Calculated properties

formula & functional & remark & surface reaction energy ΔE, each adsorbate in its own cell [eV] \\
\hline
cyclo[CH2CH2CHCHCH2CHCHCH]* + O* → cyclo[CCHCH2CH2CHCHCH2CH]* + OH* on Pt(111) & optB88-vdW//rev-vdW-DF2 & not checked against measurements & 0.14 \\